Simulation summary

GGA-PBEsol predicts that MgHg3Te4 (Pm) has a volume of 34.3 Å³ per atom.
GGA-PBEsol gives HfVTi2O8 (P422) a volume of 9.7 Å³ per atom.
GGA-PBEsol gives epsilon-iron monosilicide (P213, #198) a volume of 10.8 Å³ per atom.
GGA-PBE predicts that tetragonal MgGeSi2N4 (I-4, #82) has a volume of 11.6 Å³ per atom.